First-principles data

crystal & case & method & remark & quadrupole coupling C_Q of ¹⁷O [MHz] \\
\hline
amorphous InGaZnO$_{4}$ generated with a cooling rate of 3 K/ps & O atom (bonded to 2 In, 1 Ga and 1 Zn; 3.12 Å from the defect) at an O vacancy holding one H (charge +1; as H on metal; the missing O was bonded to 2 In and 1 Ga; nearest metals Ga at 1.9 Å, In at 2.0 Å, In at 2.4 Å, Ga at 3.3 Å and Zn at 3.4 Å) & HSE06 on r2SCAN geometries & such values missed their lab check; a learned potential made the glass & 2.17 \\